First-principles data

LiGaSeS (I212121) by r²SCAN => mean electronic relative permittivity 4.967, long-wavelength refractive index (mean over directions) 2.229
GeS2 (Fdd2) by GGA-PBEsol => mean electronic relative permittivity 4.749, long-wavelength refractive index (mean over directions) 2.179 [experiment: refractive index = 2.3 (orthorhombic, single crystal, greatest principal value, yellow light)]
monoclinic Cs3K3Br2ClI3 (No. 8) by EV93 => mean electronic relative permittivity 2.553, long-wavelength refractive index (mean over directions) 1.598
tetragonal Rb2LiTcO4 (No. 82) by GGA-PBEsol (remark: doubtful) => mean electronic relative permittivity 4.929, long-wavelength refractive index (mean over directions) 2.220
orthorhombic BeCd2O3 (No. 44), fixed BeMg2O3 cell by r²SCAN (remark: doubtful) => mean electronic relative permittivity 4.598, long-wavelength refractive index (mean over directions) 2.144
CdSe (P42/mnm) by r²SCAN (remark: doubtful: two programs disagree under PBEsol) => mean electronic relative permittivity 6.075, long-wavelength refractive index (mean over directions) 2.465 [experiment: CdSe (P63mc): refractive index = 2.6 (300 K, near the band gap, on its long-wavelength side); CdSe (wurtzite, P63mc): electronic permittivity = 6.1 (directional average)]
trigonal RbAlGeBr6 (No. 149) by r²SCAN => mean electronic relative permittivity 3.322, long-wavelength refractive index (mean over directions) 1.823, birefringence (extraordinary less ordinary index) -0.247
ZnTe (F-43m), +4.5% shear strain between [001] and [110] by HLE16 => mean electronic relative permittivity 6.390, long-wavelength refractive index (mean over directions) 2.528 [experiment: unstrained ZnTe (zincblende, F-43m): electronic permittivity = 7.3, refractive index = 2.8 (at 1030 nm)]